When an antipolar Pbca ZrO$_2$ (100) slab in vacuum (6 cation layers) (indexed on a 10.1 × 5.3 × 5.1 Å cell, with 1 × (O replaced by 2 F) on each face per 27 Å² cell) is calculated with r²SCAN+rVV10 (remark: not checked against measurements), the ⟨d$_{bond}$⟩ in cation layer 1 from the surface (both faces averaged) is 2.086 Å, the ⟨d$_{bond}$⟩ in cation layer 2 from the surface (both faces averaged) is 2.148 Å and the ⟨d$_{bond}$⟩ in cation layer 3 from the surface (both faces averaged) is 2.152 Å. We ran r²SCAN+rVV10 on a freestanding (111)-oriented Hf$_{0.5}$Zr$_{0.5}$O$_2$ thin film 2 cation layers thick, cut from the ferroelectric orthorhombic Pca2_1 phase (polar axis c, Hf and Zr in alternate planes, bare) (remark: not checked against measurements) and found that its mean metal–ligand bond distance ⟨d⟩ in metal layer 1 numbered from the positive polar face is 2.114 Å and its mean metal–ligand bond distance ⟨d⟩ in metal layer 2 numbered from the positive polar face is 2.112 Å.